compound & space group & system & theory & remark & energy of substitution [eV] \\
\hline
triclinic Sn$_2$Ge$_2$Si$_3$ & No. 1 & P$_\text{Si}$ (site 5 of 6), 1 out of 12 & PET-OMat-S (machine-learned potential) & - & 0.0 \\
monoclinic GaIn$_6$P$_4$As$_3$ & No. 8 & S$_\text{As}$ (next to 4 In), 1 out of 9 & LDA & doubtful: it includes the strain energy of another functional's geometry & -0.3 \\
orthorhombic Cs$_4$Cl$_3$Br & No. 65 & Se$_\text{Cl}$ (site 2 of 2), 1 out of 12 & WC & doubtful: it includes the strain energy of another functional's geometry & 3.7 \\
chalcopyrite-type CuPN$_2$ & - & Be$_\text{Cu}$, 1 out of 8 & SCAN+rVV10 & doubtful: it includes the strain energy of another functional's geometry & 0.7 \\